DFT results

[r2SCAN+rVV10] ordered Hg₀.₂₅Cd₀.₇₅Se (P4̄3m, No. 215), neutral selenium-site vacancy, Se-rich: formation energy = 2.29 eV